{"formula": "Cs2Na3LiAs2", "sg": "Pm", "case": "substitutional magnesium on the sodium site (next to 3 As, 1 Li and 2 Na), 1 out of 12", "xc": "GGA-PBEsol", "substitution energy E_sub [eV]": 0.20}
{"formula": "zinc nitride fluoride", "sg": "Fddd", "xc": "HSE06 hybrid DFT", "lattice constant a [angstrom]": 5.872, "b [angstrom]": 5.871, "c [angstrom]": 10.41, "density [g cm⁻³]": 6.060, "mean nearest-neighbor separation [angstrom]": 2.120, "mean bond length at the F site for 4-fold coordination [angstrom]": 2.133}
{"formula": "IrPTe(001) surface", "sg": "P213", "case": "9.0-Å-thick slab", "xc": "DFT-LDA", "E_vac − E_CBM [eV]": 4.92}
{"formula": "NaPSe3(100) surface", "sg": "P-1", "case": "17.6-Å-thick slab", "xc": "r2SCAN meta-GGA", "mean nearest-neighbor separation [angstrom]": 2.333, "slab thickness between the outermost nuclei [angstrom]": 16.51, "smallest interatomic separation [angstrom]": 2.118}
{"formula": "YPd2Zn4(100) surface", "sg": "P42/mnm", "case": "3.7-Å-thick slab", "xc": "r2SCAN meta-GGA", "mean nearest-neighbor separation [angstrom]": 2.526, "slab thickness between the outermost nuclei [angstrom]": 3.257, "smallest interatomic separation [angstrom]": 2.450}
{"formula": "Zr4Al(110) surface", "sg": "I4/m", "case": "5.0-Å-thick slab", "xc": "GGA-PBEsol", "E_vac − EF [eV]": 3.39}
{"formula": "Cd4ZnSTe4", "sg": "Imm2", "xc": "vdW-DF", "directionally averaged hole effective mass (harmonic mean) [m₀]": 0.205}
{"formula": "BaVF6(11-20) surface", "sg": "R-3", "case": "7.4-Å-thick slab", "xc": "GGA-PBEsol", "net spin moment [μ_B/atom]": 0.12}